Calculated properties

- HgZn<sub>3</sub>S<sub>4</sub> (P3m1), (11-20)-oriented surface, film thickness 7.7 Å: PBE+D3(BJ) E<sub>vac</sub> − E<sub>CBM</sub> 4.02 eV
- TiGe2O6 (C2), (001) surface, 17.3 Å film: RPBE E<sub>vac</sub> − E<sub>CBM</sub> 4.52 eV
- silver indium telluride (R3m), (11-20)-oriented surface, film thickness 9.3 Å: WC E<sub>vac</sub> − E<sub>CBM</sub> 4.36 eV
- InGaPSb (P3m1), (11-20)-oriented surface, film thickness 6.4 Å: PBE+D3(BJ) E<sub>vac</sub> − E<sub>CBM</sub> 4.43 eV
- AlN (Fm-3m), (001) surface, 12.2 Å film: PBEsol E<sub>vac</sub> − E<sub>CBM</sub> 1.43 eV; vs observed: AlN (P63mc): electron affinity 1.9 eV
- Ga<sub>3</sub>P<sub>2</sub>As (Imm2), (0 1 0)-oriented surface, film thickness 17.5 Å: HSE06@PBE E<sub>vac</sub> − E<sub>CBM</sub> 4.01 eV
- α-cristobalite SiO2 (P41212), (100) surface, 10.1 Å film: PBE E<sub>vac</sub> − E<sub>CBM</sub> 4.22 eV; vs observed: SiO2 (amorphous): electron affinity 0.9 eV (298 K)
- 2H-silicon, (10-10)-oriented surface, 16.7 Å film with H-terminated surfaces: LDA E<sub>vac</sub> − E<sub>CBM</sub> 3.80 eV
- α-vanadia (Pmmn), two-dimensional (2D) nanosheet, 2-layer-thick film: HSE06 E<sub>vac</sub> − E<sub>CBM</sub> 6.44 eV; vs observed: V2O5 (Pmmn): electron affinity 6.46 eV
- lithium indium oxide (I4<sub>1</sub>/amd), (1 0 0)-oriented surface, film thickness 4.3 Å: r2SCAN E<sub>vac</sub> − E<sub>CBM</sub> 3.31 eV
- SrSbSe<sub>3</sub> (R-3), two-dimensional (2D) nanosheet, 1L: HSE06@PBE E<sub>vac</sub> − E<sub>CBM</sub> 4.39 eV
- ScIn<sub>2</sub>GaN<sub>4</sub> (R-3m), (11-20)-oriented surface, film thickness 4.8 Å: r2SCAN0 (remark: doubtful: the step to a band edge, which was taken from another method's bands, may not hold here) E<sub>vac</sub> − E<sub>CBM</sub> 4.35 eV
- boron nitride (F-43m), (1 1 0)-oriented surface, film thickness 6.4 Å: RPBE E<sub>vac</sub> − E<sub>CBM</sub> 4.12 eV; vs observed: BN (cubic, F-43m): electron affinity -0.3 eV
- SnSSe (P3m1), two-dimensional (2D) nanosheet, 1L: PBE+D3 (remark: doubtful) E<sub>vac</sub> − E<sub>CBM</sub> 5.08 eV
- Bi<sub>3</sub>SbSe<sub>3</sub>Te<sub>3</sub>, two-dimensional (2D) nanosheet: revPBE (remark: doubtful) E<sub>vac</sub> − E<sub>CBM</sub> 4.53 eV
- LaY2LuO6 (P3m1), (11-20) surface, 7.4 Å film: RPBE E<sub>vac</sub> − E<sub>CBM</sub> 0.69 eV
- I-copper tungsten sulfide (I-42m), two-dimensional (2D) nanosheet, 2-layer-thick film: PBE E<sub>vac</sub> − E<sub>CBM</sub> 4.18 eV
- SnGe<sub>2</sub>SeTe<sub>2</sub> (Cm), (0 1 0)-oriented surface, film thickness 8.5 Å: PW91 E<sub>vac</sub> − E<sub>CBM</sub> 3.93 eV
- InGaAsSb (R3m), (11-20)-oriented surface, film thickness 6.6 Å: LDA E<sub>vac</sub> − E<sub>CBM</sub> 4.70 eV
- rock-salt magnesium sulphide, (0 0 1)-oriented surface, film thickness 7.8 Å: HSE06@PBE E<sub>vac</sub> − E<sub>CBM</sub> 2.36 eV
- BiAsN<sub>2</sub>F<sub>2</sub> (C2/c), two-dimensional (2D) nanosheet, 2-layer-thick film: PBE+D3(BJ) E<sub>vac</sub> − E<sub>CBM</sub> 3.77 eV
- lautite (CuAsS) (Pnma), (0 1 0)-oriented surface, film thickness 5.6 Å: r2SCAN E<sub>vac</sub> − E<sub>CBM</sub> 3.89 eV
- chalcopyrite silver aluminum diselenide (I-42d), (1 1 0)-oriented surface, film thickness 8.5 Å: PBE E<sub>vac</sub> − E<sub>CBM</sub> 4.06 eV
- In<sub>3</sub>NAs<sub>2</sub> (Imm2), (1 0 0)-oriented surface, film thickness 6.0 Å: PBEsol E<sub>vac</sub> − E<sub>CBM</sub> 4.38 eV